Calculated properties

| crystal | space group | functional | result |
|---|---|---|---|
| Pb2MnPuO6 | C2/m, #12 | r²SCAN+U | nearest neighbours (Pu–O) 1.91 Å; nearest neighbours (Mn–O) 1.94 Å; nearest neighbours (Pb–O) 2.44 Å |
| Y3MgRu2 | P4/mmm, #123 | r²SCAN | nearest neighbours (Y–Ru) 2.88 Å; nearest neighbours (Mg–Mg) 3.43 Å |
| ordered Ba0.5Sr0.5In | Pmm2, #25 | r²SCAN | nearest neighbours (In–In) 3.47 Å; nearest neighbours (Sr–In) 3.47 Å; nearest neighbours (Ba–In) 3.56 Å |
| RbCuThSe3 | Cmcm, #63 | r²SCAN+rVV10 | nearest neighbours (Cu–Se) 2.45 Å; nearest neighbours (Th–Se) 2.89 Å; nearest neighbours (Rb–Se) 3.41 Å |
| Au2ZnAl2 | Pmmn | r²SCAN | nearest neighbours (Au–Al) 2.58 Å; nearest neighbours (Au–Zn) 2.61 Å |
| Cs2Zn2PuTe4 | C2/m | r²SCAN+rVV10 | nearest neighbours (Zn–Te) 2.64 Å; nearest neighbours (Pu–Te) 3.20 Å; nearest neighbours (Cs–Te) 3.81 Å |
| Ti2PdPt9 | P4/mmm, #123 | r²SCAN | nearest neighbours (Ti–Pt) 2.67 Å; nearest neighbours (Pt–Pt) 2.74 Å; nearest neighbours (Pd–Pt) 2.77 Å |
| Cu3Mg3(AsO4)4 | P21/c | r²SCAN | nearest neighbours (As–O) 1.64 Å; nearest neighbours (Cu–O) 1.91 Å; nearest neighbours (Mg–O) 1.94 Å |
| Rb2PbZn2Se4 | C2/m | r²SCAN+rVV10 | nearest neighbours (Zn–Se) 2.39 Å; nearest neighbours (Pb–Se) 3.04 Å; nearest neighbours (Rb–Se) 3.46 Å |
| PbGaF5 | I4/m, #87 | r²SCAN | nearest neighbours (Ga–F) 1.84 Å; nearest neighbours (Pb–F) 2.33 Å |
| TlNpSn2I8 | P2/m, #10 | r²SCAN+U | nearest neighbours (Sn–I) 3.09 Å; nearest neighbours (Np–I) 3.13 Å; nearest neighbours (Tl–I) 3.40 Å |
| MgCo2RhC | P4/mmm | r²SCAN | nearest neighbours (Co–C) 1.91 Å; nearest neighbours (Rh–C) 2.01 Å; nearest neighbours (Mg–Rh) 2.70 Å |
| Fr2NaDyBr6 | Fm-3m, #225 | r²SCAN+rVV10 | nearest neighbours (Dy–Br) 2.77 Å; nearest neighbours (Na–Br) 2.86 Å; nearest neighbours (Fr–Br) 3.98 Å |
| Ca3Pt3Al | Cmcm | r²SCAN | nearest neighbours (Pt–Al) 2.52 Å; nearest neighbours (Pt–Pt) 2.69 Å; nearest neighbours (Ca–Pt) 2.98 Å |
| Fe2HfAl | Fm-3m | r²SCAN | nearest neighbours (Fe–Al) 2.65 Å; nearest neighbours (Fe–Hf) 2.65 Å |
| KSbBr6 | P42/m, #84 | r²SCAN+rVV10 | nearest neighbours (Sb–Br) 2.58 Å; nearest neighbours (K–Br) 3.23 Å |